| Crystal | System | Functional | Remark | Result |
|---|---|---|---|---|
| amorphous SiO2 with 4.1×10¹⁴ OH/cm² | reaction O-[C3H9Si]* + TiI4 → O-TiI3* + [C3H9Si]I at a full inhibitor layer of (dimethylamino)trimethylsilane (bound by SiMe3(NMe2) + H* → SiC3H9* + C2H7N; 2.8 per nm²), less one molecule per cell,, cell footprint 1.45 nm², gas pressure set to 10 Pa | transition-state theory on HSE06-D3(BJ)//r2SCAN+rVV10 | not checked against measurements; one patch of a glass that a learned potential made; the slab has a lower form; with estimated vibrations | lg(k/s⁻¹) for the reaction starting from the adsorbed state, 400 °C -2.2 |
| Cu (100), bare | reaction HfCp(NMe2)3 → Hf(NMe2)3* + C5H5* (HfCp(NMe2)3 = (cyclopentadienyl)tris(dimethylamido)hafnium), cell footprint 1.01 nm², gas pressure set to 10 Pa | transition-state theory on rev-vdW-DF2//r2SCAN+rVV10 | this method missed its lab check on sticking probabilities; a higher saddle may lie on the way; crowded by its periodic images; the adsorbed molecule has a nearly broken bond; the product can fall back, so it assumes a further step that takes 1 s; with estimated vibrations | log₁₀ of the net reaction rate per surface site (s⁻¹) at 150 °C, side reactions ignored -0.5; log₁₀ of the net reaction rate per surface site (s⁻¹) at 250 °C, side reactions ignored -1.8; log₁₀ of the net reaction rate per surface site (s⁻¹) at 350 °C, side reactions ignored -4.0; log₁₀ of the net reaction rate per surface site (s⁻¹) at 450 °C, side reactions ignored -5.8 |
| W (110), bare | MoOCl4 adsorbed on a full inhibitor layer of aniline (bound by aniline → C6H6N* + ½ H2; 2.7 per nm²), less one molecule per cell,, 1.48 nm² periodic slab model | transition-state theory on r2SCAN+rVV10 | not checked against measurements; with estimated vibrations | k_B T² d ln k_des/dT for molecular desorption at 400 °C 6.15 eV; log10 of the prefactor of molecular desorption in s⁻¹ at 400 °C 18.0; decadic logarithm of the molecular desorption rate constant in s⁻¹ at 250 °C -41.4; decadic logarithm of the molecular desorption rate constant in s⁻¹ at 400 °C -28.1; decadic logarithm of the molecular desorption rate constant in s⁻¹ at 550 °C -19.7 |
| bare amorphous Al2O3 | reaction HfCl4 → HfCl3* + Cl* at a full inhibitor layer of aniline (bound by aniline → C6H6N* + H*; 2.7 per nm²), less one molecule per cell,, 1.11 nm² cell, gas at 10 Pa | transition-state theory on r2SCAN+rVV10 | not checked against measurements; one patch of a glass that a learned potential made; with estimated vibrations | Arrhenius activation energy at 250 °C, relative to the adsorbed state 1.03 eV; log10 of the frequency factor for reaction of the adsorbed molecule in s⁻¹ at 250 °C 13.1; lg(k/s⁻¹) for the reaction starting from the adsorbed state, 250 °C 3.2; log10(k_rev/s⁻¹) at 250 °C 3.3; log10 of the site-normalised forward rate (s⁻¹) at 250 °C, reverse step neglected 3.1 |
| pristine NiSi(010) in the Pnma setting, where b is the smallest lattice parameter | reaction Hf(NMe2)4 → C8H23HfN4* + H* (by C-H scission; Hf(NMe2)4 = tetrakis(dimethylamido)hafnium), cell footprint 1.13 nm², gas pressure set to 10 Pa | transition-state theory on rev-vdW-DF2//r2SCAN+rVV10 | this method missed its lab check on sticking probabilities; crowded by its periodic images; the slab has a lower form; with estimated vibrations | Arrhenius activation energy at 250 °C, relative to the adsorbed state 1.19 eV; lg(k/s⁻¹) for the reaction starting from the adsorbed state, 250 °C 1.0; log10(k_rev/s⁻¹) at 250 °C 9.1; log10 of the reactive sticking coefficient at 250 °C 0.0 |
| hydroxylated (-111) surface of monoclinic HfO2 with terminal and bridging OH coverages of 2.3 and 2.3 nm⁻², respectively | 1.31 nm² periodic slab model | r2SCAN+rVV10 | the reference surface relaxed to a lower form | slab HOMO energy vs. vacuum -6.82 eV; energy of the slab's lowest empty electronic level with the vacuum level at zero -1.99 eV |
| a-Si3N4 with 4.3 NH2/nm² and 4.3 NH/nm² | reaction N-H* + Ru(EtCp)(NC4H4) → N-Ru(EtCp)* + pyrrole (Ru(EtCp)(NC4H4) = (ethylcyclopentadienyl)(pyrrolyl)ruthenium), cell footprint 1.16 nm², gas pressure set to 10 Pa | transition-state theory on rev-vdW-DF2//r2SCAN+rVV10 | this method missed its lab check on sticking probabilities; its edge-sharing tetrahedra may be unusually reactive; one patch of a glass that a learned potential made; the slab has a lower form | log10 of the reactive sticking coefficient at 250 °C -9.0 |
| Co (0001), bare | reaction Ru(EtCp)(dmpd) → Ru(EtCp)* + dmpd* (Ru(EtCp)(dmpd) = (2,4-dimethylpentadienyl)(ethylcyclopentadienyl)ruthenium), 0.84 nm² periodic slab model | RPBE//r2SCAN+rVV10 | r2SCAN+rVV10 missed its lab check on barriers; a lower, reacted state exists; crowded by its periodic images | E_TS − E_IS, with the adsorbed state as initial state (IS) 1.28 eV |
| Ru (0001), bare | reaction [C2H3O2]* + HfCp2Me2 → Me* + [C2H3O2]Hf(C5H5)2Me* (HfCp2Me2 = bis(cyclopentadienyl)dimethylhafnium) at a full inhibitor layer of acetic acid (bound by AcOH → C2H3O2* + ½ H2; 7.6 per nm²), 1.57 nm² periodic slab model | r2SCAN+rVV10 | not checked against measurements; from a constrained structure, not a true saddle | transition-state energy referenced to the reactants at infinite separation 4.20 eV; E_TS − E_IS, with the adsorbed state as initial state (IS) 4.68 eV |
| pristine (110) surface of NiAl | reaction Ru(tmm)(CO)3 → Ru(tmm)(CO)2* + CO* (Ru(tmm)(CO)3 = tricarbonyl(trimethylenemethane)ruthenium), cell footprint 0.92 nm², gas pressure set to 10 Pa | transition-state theory on optB88-vdW//r2SCAN+rVV10 | r2SCAN+rVV10 missed its lab check on sticking probabilities; a higher saddle may lie on the way; a lower path may exist; the adsorbed molecule has a nearly broken bond; with estimated vibrations | lg(k/s⁻¹) for the reaction starting from the adsorbed state, 250 °C 7.0 |
| Ge(100)-(2×1) with two H per dimer, one on each dimer atom | reaction Ge-H* + MoO2Cl2 → Ge-MoO2Cl* + HCl, 1.28 nm² periodic slab model | HSE06-D3(BJ)//r2SCAN+rVV10 with a ωB97M-V cluster correction | r2SCAN+rVV10 missed its lab check on barriers | transition-state energy referenced to the reactants at infinite separation 0.67 eV |
| Si0.5Ge0.5(100) whose mixed Si-Ge dimers bear OH on Si and H on Ge, on alternating sides of the row | reaction Ge-H* + Ru(EtCp)2 → Ge-Ru(EtCp)* + EtCpH (Ru(EtCp)2 = bis(ethylcyclopentadienyl)ruthenium) at a full inhibitor layer of (dimethylamino)trimethylsilane (bound by SiMe3(NMe2) + H* → SiC3H9* + C2H7N; 3.3 per nm²), less one molecule per cell,, cell footprint 1.22 nm², gas pressure set to 10 Pa | transition-state theory on r2SCAN+rVV10 | not checked against measurements; a higher saddle may lie on the way; from a constrained structure, not a true saddle; one random arrangement of the alloy; the separated products may be too high; with estimated vibrations | log₁₀ of the net reaction rate per surface site (s⁻¹) at 150 °C, side reactions ignored -35.2; log₁₀ of the net reaction rate per surface site (s⁻¹) at 250 °C, side reactions ignored -28.7; log₁₀ of the net reaction rate per surface site (s⁻¹) at 350 °C, side reactions ignored -24.2 |
| pristine (100) surface of TiN | reaction [C6H6N]* + Ru(acac)2(CO)2 → [C6H6N]Ru(acac)2(CO)* + CO (Ru(acac)2(CO)2 = bis(acetylacetonato)dicarbonylruthenium) at a full inhibitor layer of aniline (bound by aniline → C6H6N* + ½ H2; 4.5 per nm²), less one molecule per cell,, cell footprint 1.78 nm², gas pressure set to 10 Pa | transition-state theory on r2SCAN+rVV10 | not checked against measurements; with estimated vibrations | Arrhenius activation energy at 250 °C, relative to the adsorbed state 2.58 eV; log10 of the frequency factor for reaction of the adsorbed molecule in s⁻¹ at 250 °C 9.7; lg(k/s⁻¹) for the reaction starting from the adsorbed state, 250 °C -15.2; log10(k_rev/s⁻¹) at 250 °C 6.3; log10 of the reactive sticking coefficient at 250 °C -26.7 |
| wurtzite CoO(0001) with 5.7 bridging OH per nm² (a model of cobalt's native oxide) | reaction [C6H6N]* + Ru(tmm)(CO)3 → [C6H6N]Ru(tmm)(CO)2* + CO (Ru(tmm)(CO)3 = tricarbonyl(trimethylenemethane)ruthenium) at a full inhibitor layer of aniline (bound by aniline + OH* → C6H6N* + H2O; 3.6 per nm²), 1.40 nm² cell | HSE06-D3(BJ)//r2SCAN+rVV10 | not checked against measurements; from a constrained structure, not a true saddle | transition-state energy referenced to the reactants at infinite separation 3.54 eV; E_TS − E_IS, with the adsorbed state as initial state (IS) 4.22 eV |
| clean (001) surface of C54-TiSi2 | reaction MoCl5 → MoCl4* + Cl* at a full inhibitor layer of ethanol (bound by EtOH → C2H5O* + H*; 5.1 per nm²), less one molecule per cell,, cell footprint 1.57 nm², gas pressure set to 10 Pa | transition-state theory on rev-vdW-DF2//r2SCAN+rVV10 | not checked against measurements; from a constrained structure, not a true saddle; the inhibitors move aside, over an unknown barrier; the slab has a lower form; the top may be a constrained point on the way into the layer; with estimated vibrations | Arrhenius activation energy at 400 °C, relative to the adsorbed state 1.41 eV; lg(k/s⁻¹) for the reaction starting from the adsorbed state, 400 °C 3.0; log10(k_rev/s⁻¹) at 400 °C -3.3; log10 of the reactive sticking coefficient at 400 °C -1.3 |
| Cu2O(100) with 5.6 bridging OH per nm² (a model of copper's native oxide), carrying the product of Mo(C6H6)2 → C12H11Mo* + H* (by C-H scission) | reaction Mo(C6H6)(C6H5)* + H2 → Mo(C6H5)(H2)* + C6H6 (with the co-reactant's H-H bond parted), cell footprint 1.43 nm², gas pressure set to 10 Pa | transition-state theory on HSE06-D3(BJ)//r2SCAN+rVV10 | not checked against measurements; a higher saddle may lie on the way; a lower path may exist; an approximate top, which may be no true saddle; an unconfirmed saddle; the precursor's own reaction is doubtful; with estimated vibrations | log₁₀ of the net reaction rate per surface site (s⁻¹) at 150 °C, side reactions ignored -12.9; log₁₀ of the net reaction rate per surface site (s⁻¹) at 250 °C, side reactions ignored -9.7; log₁₀ of the net reaction rate per surface site (s⁻¹) at 350 °C, side reactions ignored -7.5; log₁₀ of the net reaction rate per surface site (s⁻¹) at 450 °C, side reactions ignored -5.9 |
| θ-TaN(0001) slab with a complete layer of NH sitting where the next N atoms would be | MoF6 adsorbed, 0.89 nm² periodic slab model | RPBE//r2SCAN+rVV10 | not checked against measurements; includes a rearrangement of the surface; its electronic state is in doubt | E_ads of the molecule (negative = bound) -0.59 eV |